Simulation summary

PBEsol predicts that a rock-salt VC(0 0 1) slab (t_film = 18.5 Å) has a WF of 4.34 eV. Experimentally, VC (Fm-3m) has a work function of 3.85 eV (298 K). PBEsol predicts that WNbTa2O8 (Imm2) has an E_f of -2.46 eV/atom. revPBE+D3(BJ) gives In6Te2Se3S (Cm) a directionally averaged hole effective mass (harmonic mean) of 0.170 m_0. r2SCAN predicts that a EuO(1 1 0) slab (Fm-3m) (t_film = 3.5 Å) (remark: doubtful: it includes the strain energy of another functional's geometry) has a surface formation energy of 0.88 J/m². PBEsol gives ScAlO3 (C2/m) a crystal density of 3.551 g/cm³, a mean nearest-neighbour distance of 1.829 Å, a cell length a of 12.60 Å, a b-axis length of 3.116 Å, a cell parameter along the c axis of 5.840 Å and a conventional-cell β of 101.8 degrees. Experimentally, ScAlO3 (perovskite, Pnma) has a density of 4.28 g/cm³. PBEsol predicts that TiHfCd2O6 (R3) has a static k value of 39.2. HSE06@PBE predicts that an AlGa2As2Sb(1 0 0) slab (Imm2) (t_film = 8.4 Å) has a computed VBM–CBM gap of 1.32 eV. r2SCAN+D3(BJ)-ATM gives a MoW2N3(0 1 0) slab (Cm) (t_film = 5.7 Å) a density of electronic states g(E) within roughly 0.2 eV on either side of the Fermi level of 0.287 states/eV per atom.